| Formula | Space group | Case | Method | Remark | γ_surf [J/m2] |
|---|---|---|---|---|---|
| Ta2Cr3Si | P6_3/mmc | (21-30)-oriented surface, spin polarization neglected | r2SCAN | - | 3.45 |
| Cu2ZrTe3 | C2/m | (40-1)-oriented surface | PBEsol | - | 0.29 |
| Y3CuGe2 | Pnma | (102)-oriented surface | r2SCAN+rVV10 | - | 1.51 |
| alabandite (manganese monosulfide) | - | (100)-oriented surface | r2SCAN+U+rVV10 | - | 0.63 |
| La3Mg2 | I4/mmm | (105)-oriented surface | r2SCAN+rVV10 | - | 0.93 |
| Ni6Cd2CN | P4/mmm | (201) surface, no spin | r2SCAN | - | 1.75 |
| KP3O8 | P-3 | (11-20)-oriented surface | r2SCAN | - | 0.57 |
| CaY2Ge4O12 | P4/nbm | (110)-oriented surface | r2SCAN | may be polar | 1.56 |